DFT results

Task: estimate the HSE06 with r2SCAN's spin-orbit shift result for PtSeS/WSSe bilayer.
Answer: theoretical E_g(WSSe) 1.904 eV and theoretical E_g(PtSeS) 2.111 eV

Task: estimate the HSE06 with r2SCAN's spin-orbit shift result for Mo0.75W0.25Te2 on WTeS.
Answer: theoretical E_g(WTeS) 1.649 eV and theoretical E_g(Mo0.75W0.25Te2) 1.328 eV

Q: What does HSE06 with r2SCAN's spin-orbit shift give for MoSeTe/WTeSe bilayer?
A: The theoretical E_g(WTeSe) is 1.493 eV and the theoretical E_g(MoSeTe) is 1.592 eV.

Task: estimate the HSE06 with r2SCAN's spin-orbit shift result for WSTe on GaSe.
Answer: theoretical E_g(GaSe) 2.983 eV and theoretical E_g(WSTe) 1.649 eV

Q: What does HSE06 with r2SCAN's spin-orbit shift give for SnS2/MoxW1−xTe2 (x = 0.25) bilayer (remark: unreliable, as it has next to no gap)?
A: The theoretical E_g(Mo0.25W0.75Te2) is 1.223 eV and the theoretical E_g(SnS2) is 2.457 eV.

Task: estimate the HSE06 with r2SCAN's spin-orbit shift result for ZnPS3/WSi2N4 bilayer.
Answer: theoretical E_g(WSi2N4) 2.730 eV and theoretical E_g(ZnPS3) 3.430 eV

Q: What does HSE06 with r2SCAN's spin-orbit shift give for GaSe/ZrNBr bilayer?
A: The theoretical E_g(ZrNBr) is 2.579 eV and the theoretical E_g(GaSe) is 2.983 eV.

Task: estimate the HSE06 with r2SCAN's spin-orbit shift result for SnSe2/HfS2 bilayer.
Answer: theoretical E_g(HfS2) 2.007 eV and theoretical E_g(SnSe2) 1.452 eV

Q: What does HSE06 with r2SCAN's spin-orbit shift give for WSeTe on Mo0.25W0.75S2?
A: The theoretical E_g(Mo0.25W0.75S2) is 2.048 eV and the theoretical E_g(WSeTe) is 1.493 eV.

Task: estimate the HSE06 with r2SCAN's spin-orbit shift result for Mo0.5W0.5S2 on ZrSe2.
Answer: theoretical E_g(ZrSe2) 1.075 eV and theoretical E_g(Mo0.5W0.5S2) 2.051 eV

Task: estimate the HSE06 with r2SCAN's spin-orbit shift result for GeH/SiH bilayer.
Answer: theoretical E_g(SiH) 2.907 eV and theoretical E_g(GeH) 1.952 eV

Task: estimate the HSE06 with r2SCAN's spin-orbit shift result for HfS2 on MoTe2.
Answer: theoretical E_g(MoTe2) 1.367 eV and theoretical E_g(HfS2) 2.007 eV

Q: What does HSE06 with r2SCAN's spin-orbit shift give for WTeSe on GeSe?
A: The theoretical E_g(GeSe) is 1.819 eV and the theoretical E_g(WTeSe) is 1.493 eV.

Task: estimate the HSE06 with r2SCAN's spin-orbit shift result for TiNBr on GaTe (remark: unreliable, as it has next to no gap).
Answer: theoretical E_g(GaTe) 2.105 eV and theoretical E_g(TiNBr) 1.597 eV

Q: What does HSE06 with r2SCAN's spin-orbit shift give for HfS2/MoS2 bilayer?
A: The theoretical E_g(MoS2) is 2.074 eV and the theoretical E_g(HfS2) is 2.007 eV.

Q: What does HSE06 with r2SCAN's spin-orbit shift give for GaS/WSi2N4 bilayer?
A: The theoretical E_g(WSi2N4) is 2.730 eV and the theoretical E_g(GaS) is 3.297 eV.

Q: What does HSE06 with r2SCAN's spin-orbit shift give for MoxW1−xSe2 (x = 0.75)/MoSe2 bilayer?
A: The theoretical E_g(MoSe2) is 1.795 eV and the theoretical E_g(Mo0.75W0.25Se2) is 1.776 eV.

Task: estimate the HSE06 with r2SCAN's spin-orbit shift result for WSi2N4 on Mo0.5W0.5Te2.
Answer: theoretical E_g(Mo0.5W0.5Te2) 1.286 eV and theoretical E_g(WSi2N4) 2.730 eV

Task: estimate the HSE06 with r2SCAN's spin-orbit shift result for PdSe2 on WSeS.
Answer: theoretical E_g(WSeS) 1.904 eV and theoretical E_g(PdSe2) 2.252 eV

Task: estimate the HSE06 with r2SCAN's spin-orbit shift result for HfSeS on MoTe2.
Answer: theoretical E_g(MoTe2) 1.367 eV and theoretical E_g(HfSeS) 1.411 eV

Task: estimate the HSE06 with r2SCAN's spin-orbit shift result for MoTeSe on MoSe2.
Answer: theoretical E_g(MoSe2) 1.795 eV and theoretical E_g(MoTeSe) 1.592 eV

Task: estimate the HSE06 with r2SCAN's spin-orbit shift result for GaSe/MoSe2 bilayer.
Answer: theoretical E_g(MoSe2) 1.795 eV and theoretical E_g(GaSe) 2.983 eV

Q: What does HSE06 with r2SCAN's spin-orbit shift give for MoxW1−xTe2 (x = 0.5)/InSe bilayer?
A: The theoretical E_g(InSe) is 2.388 eV and the theoretical E_g(Mo0.5W0.5Te2) is 1.286 eV.

Task: estimate the HSE06 with r2SCAN's spin-orbit shift result for WSi2N4/SnSe bilayer.
Answer: theoretical E_g(SnSe) 1.510 eV and theoretical E_g(WSi2N4) 2.730 eV